{"compound": "Pt3SnSb5", "space_group": "No. 10", "system": "119Sn Mössbauer parameters", "method": "r2SCAN", "δ(Sn) relative to CaSnO3 or SnO2 [mm/s]": 2.05, "ΔE_Q(Sn) [mm/s]": 0.80, "Sn-site V_zz [×10²¹ V/m²]": -9.67, "asymmetry parameter of the electric field gradient at Sn": 0.16}
{"compound": "Ca3In12Sn", "space_group": "No. 123", "system": "119Sn Mössbauer parameters", "method": "r2SCAN", "δ(Sn) relative to CaSnO3 or SnO2 [mm/s]": 2.94, "ΔE_Q(Sn) [mm/s]": -0.48, "Sn-site V_zz [×10²¹ V/m²]": 5.81, "asymmetry parameter of the electric field gradient at Sn": 0.00}
{"compound": "Sc12Co6Sn", "space_group": "Im-3", "system": "119Sn Mössbauer spectrum", "method": "r2SCAN", "δ(Sn) relative to CaSnO3 or SnO2 [mm/s]": 1.62, "ΔE_Q(Sn) [mm/s]": 0.00}
{"compound": "Ag2SnAsTe4", "space_group": "P2/m", "system": "119Sn Mössbauer spectrum", "method": "r2SCAN+rVV10", "δ(Sn) relative to CaSnO3 or SnO2 [mm/s]": 2.71, "ΔE_Q(Sn) [mm/s]": -0.07, "Sn-site V_zz [×10²¹ V/m²]": 0.72, "asymmetry parameter of the electric field gradient at Sn": 0.87}
{"compound": "Mg30CoSnO32", "space_group": "No. 123", "system": "119Sn Mössbauer parameters", "method": "r2SCAN", "δ(Sn) relative to CaSnO3 or SnO2 [mm/s]": 4.16, "ΔE_Q(Sn) [mm/s]": 0.04, "Sn-site V_zz [×10²¹ V/m²]": -0.47, "asymmetry parameter of the electric field gradient at Sn": 0.71}
{"compound": "La8CuSn2", "space_group": "C2/m", "system": "119Sn Mössbauer spectrum", "method": "r2SCAN", "δ(Sn) relative to CaSnO3 or SnO2 [mm/s]": 1.84, "ΔE_Q(Sn) [mm/s]": -0.51, "Sn-site V_zz [×10²¹ V/m²]": 5.60, "asymmetry parameter of the electric field gradient at Sn": 0.79}
{"compound": "ordered ZnSnSb1.5As0.5", "space_group": "No. 5", "system": "119Sn Mössbauer parameters", "method": "r2SCAN+rVV10", "δ(Sn) relative to CaSnO3 or SnO2 [mm/s]": 1.93, "ΔE_Q(Sn) [mm/s]": 0.20, "Sn-site V_zz [×10²¹ V/m²]": -2.17, "asymmetry parameter of the electric field gradient at Sn": 0.93}
{"compound": "BaAu2GaSn", "space_group": "No. 129", "system": "119Sn Mössbauer parameters", "method": "r2SCAN", "δ(Sn) relative to CaSnO3 or SnO2 [mm/s]": 2.25, "ΔE_Q(Sn) [mm/s]": 1.19, "Sn-site V_zz [×10²¹ V/m²]": -14.4, "asymmetry parameter of the electric field gradient at Sn": 0.00}